Simulation summary

[HSE06+D3(BJ)] VB2F8 in C2/m, neutral interstitial B, 33-site supercell, all Δμ = 0 relative to the elemental phases (remark: doubtful: it includes the strain energy of another functional's geometry): E_form = 3.68 eV
[MACE-MPA-0 (machine-learned potential)] ZrTiPd in P4/mmm, neutral Ti vacancy, 54-site supercell, all Δμ = 0 relative to the elemental phases: E_form = 2.05 eV
[HSE06] YSc2N in R-3m, neutral Sc vacancy, 36-site supercell, all Δμ = 0 relative to the elemental phases (remark: doubtful: it includes the strain energy of another functional's geometry): E_form = 2.61 eV
[PET-OMat-S (machine-learned potential)] In3AlP2Sb2 in Amm2, neutral P-on-Sb antisite defect (next to 4 In), 32-site supercell, all Δμ = 0 relative to the elemental phases: E_form = -0.56 eV
[WC] Li2CrO2F in P-3m1, neutral interstitial O, 24-site supercell, all Δμ = 0 relative to the elemental phases (remark: not the ground state; doubtful: it includes the strain energy of another functional's geometry): E_form = 2.38 eV
[GGA-PBEsol] WMn2Pt9 in P4/mmm, neutral Mn vacancy, 24-site supercell, all Δμ = 0 relative to the elemental phases: E_form = 1.94 eV
[SevenNet-0 (machine-learned potential)] InGa5As3Sb3 in Pm, neutral Sb vacancy (next to 4 Ga), 24-site supercell, all Δμ = 0 relative to the elemental phases: E_form = 1.86 eV
[r²SCAN] Cu4Ga3AlO8 in P2/m, neutral Ga vacancy (site 1 of 3), 32-site supercell, all Δμ = 0 relative to the elemental phases: E_form = 7.10 eV